| Compound | Symmetry | Method | Harmonic mean of the directional hole effective masses [m0] |
|---|---|---|---|
| ordered Na$_{2}$Si$_{0.5}$Ge$_{0.5}$S$_{2}$O | Cm, #8 | r2SCAN | 1.829 |